- breakdown of CCH2CH2CCCHCHC already adsorbed on ruthenium (0001) into CCH2CH2C* and CCHCHC*: rev-vdW-DF2 (remark: not checked against measurements) reaction energy with each species adsorbed separately -0.43 eV
- wurtzite AlN in P63mc, Ca on Al's site: HSE06 (remark: a lower state may be missing; a further charge may be stable; not checked against measurements) maximum stable charge state, q_max 1 e, lowest stable charge state -1 e
- aqueous cleavage of the B-O bond of [B(OH)3-OH]⁻ by H2O2 (keeping its O-O bond), microsolvated by 3 additional H2O, c(etchant) = 1 mol/L, dissociative path: PBE0-D3(BJ)/SMD//B3LYP-D4 (remark: this method missed its lab check; the change with temperature is unreliable) log10 of the pseudo-first-order Eyring rate constant per bond in s⁻¹ at 80 °C and 1 mol/L etchant 4.9
- graphite (0001), one impact of a neutral 14 eV Ar atom, incidence angle 60° from the surface normal, impact parameters 1.42 and 1.17 Å to two top-layer C atoms, slab at 0 K, at peak force on the projectile: PBEsol on r2SCAN geometries (remark: not checked against measurements; one trajectory, not a mean) E_pot relative to the resting slab plus the isolated projectile 2.73 eV
- low-density amorphous InGaZnO4 (5.53 g/cm³), O atom (neighbours Zn at 1.91 Å (which has 4 O), Zn at 1.91 Å (4 O), In at 2.06 Å (4 O); H at 2.27 Å; 2.27 Å from the defect) at interstitial H (charge 0; as H on metal; nearest metals Zn at 1.7 Å, In at 2.4 Å, Zn at 2.7 Å, Zn at 3.0 Å and Zn at 3.8 Å): r2SCAN (remark: a learned potential made the glass; the structure isn't a minimum in HSE06; this form is never the stable one in HSE06) one-third of the trace of the ¹⁷O hyperfine tensor -46.3 MHz, ¹⁷O hyperfine tensor eigenvalue closest to zero -27.0 MHz, intermediate-magnitude principal component of the oxygen-17 hyperfine interaction -28.1 MHz, oxygen-17 principal hyperfine parameter A of largest magnitude -84.0 MHz
- O-adsorbed Al(110) (θ = 8.9 O/nm², initially adsorbate-free surface), reaction O(g) → O(surface), 0.90 nm² supercell: rev-vdW-DF2//r2SCAN+rVV10 (remark: r2SCAN+rVV10 missed its lab check; a rebuilt layer, which a real surface needn't reach) ΔE_r averaged over coverage from 0 to this value -7.73 eV
- reactant complex of the gas-phase ligand exchange Ir(EtCp)(cod) + Al(CH3)3 → Ir(CH3)(cod) + Al(EtCp)(CH3)2, singlet; cod: 1,5-cyclooctadiene: r2SCAN-D4//ωB97X-D3(BJ) (remark: not checked against measurements) enthalpy relative to the separated reactants at 298 K -34.2 kJ/mol
- gas-phase reaction AlH2Cp → AlH + CpH: ωB97M-V//PBE0-D3(BJ) (remark: this method missed its lab check on main-group barriers; a bond opens before this saddle, over an unknown barrier) activation enthalpy at 298 K (one step) 215.6 kJ/mol
- atomic Mo on a single SnS2 sheet (1T polytype, isolated adatom), before reaction with the surface: PBEsol (remark: the same calculation in r2SCAN+rVV10 missed its lab check) binding energy relative to the free atom (positive = bound) 5.00 eV
- interstitial Co in amorphous SiOCN containing 11% H, in the +2 charge state, mean over the most stable site of each cell: r2SCAN (remark: the glass is a bond-switching model) net atomic charge of Co from Bader analysis 1.27 e, net spin moment 3 Bohr magnetons
- rhombohedral InGaZnO4 (R3m) with Ti substituting for 25% of the In (3.1×10²¹ dopants per cm³), Ga and Zn on separate crystal planes, periodically arranged neutral dopants, cell fixed to the undoped r2SCAN one, spin-orbit interaction omitted: TASK on r2SCAN geometries (remark: the same calculation in HSE06 missed its lab check; dopant states pin the Fermi level, so the carrier count is an estimate) increase in the optical gap ΔE_g,opt (undoped host, rigid bands, equal electron density) 0.405 eV, electron optical mass (pristine host, rigid-band model, same carrier concentration) 0.324 m_e, unscreened plasma energy of the undoped host in the rigid-band approximation at the same electron concentration 0.885 eV
- Ta36Si54N10 (amorphous), melt-quenched, frozen ions: r2SCAN + Kubo-Greenwood on PBEsol geometries (remark: this method missed its lab check on glasses; such Si-rich glasses come out far too low; a learned potential made the glass) residual dc resistivity 191 μΩ·cm
- gaseous ZnMe(iPr), name: isopropyl(methyl)zinc: ωB97M-V//ωB97X-D3(BJ) (remark: not checked against measurements) adiabatic ionization energy (AIE) 8.04 eV
- unsupported 5-cation-layer (111) slab cleaved from ferroelectric o-ZrO2 (Pca21), P ∥ c, 2 H2O(ads) per face and 1 H⁺ transferred (+ face → − face) per 46 Å² cell: r2SCAN+rVV10 (remark: not checked against measurements) mean Bader charge of the cations in cation layer 1 from the face the polarization points toward 2.67 e, mean Bader charge of the cations in cation layer 2 from the face the polarization points toward 2.68 e, mean Bader charge of the cations in cation layer 3 from the face the polarization points toward 2.68 e, mean Bader charge of the cations in cation layer 4 from the face the polarization points toward 2.68 e, mean Bader charge of the cations in cation layer 5 from the face the polarization points toward 2.67 e
- polar orthorhombic (space group No. 29) HfO2 with Sn on 6.25% of cation sites and uncompensated V_O on 1.56% of the O sublattice, σ = 0, Hf30Sn2O63 SQS (one configuration), monodomain, direction 1 = longest axis, direction 3 = +P defined from the fluorite structure: PBEsol (remark: not checked against measurements) piezoelectric stress coefficient e33 -1.31 C/m², piezoelectric stress coefficient e31 -1.80 C/m², piezoelectric stress coefficient e32 -1.54 C/m², piezoelectric stress coefficient e15 -0.28 C/m², piezoelectric stress coefficient e24 0.63 C/m²
- a-In–Ga–Zn–O with cation ratio In:Ga:Zn = 1:1:2, random O atom, in the absence of defects: LAK with a full core hole on r2SCAN geometries (remark: such values missed their lab check; a learned potential made the glass) O K-edge XAS onset energy averaged over 32 sites (at a cross section of 0.25 Mb, broadened by 1 eV, aligned to the experimental ZnO peak) 532.00 eV, oxygen K-edge X-ray absorption threshold, lowest of 32 sites, taken where the cross section reaches 0.25 Mb with 1 eV broadening and calibration against the measured peak of ZnO 531.12 eV, upper end of the range of oxygen K-edge onsets across 32 sites (defined at 0.25 Mb, 1 eV spectral broadening, energy axis calibrated with the measured ZnO peak) 532.65 eV, spread (1 s.d.) of the X-ray absorption onset at the oxygen K edge among 32 sites 0.39 eV, site-averaged oxygen K-edge X-ray absorption onset for the 3 atoms bound to 2 gallium and 1 zinc (taken at 0.25 Mb after 1 eV broadening and calibration to the experimental peak of ZnO) 532.56 eV, site-averaged oxygen K-edge X-ray absorption onset for the 4 atoms bound to 1 gallium and 2 zinc (taken at 0.25 Mb after 1 eV broadening and calibration to the experimental peak of ZnO) 532.17 eV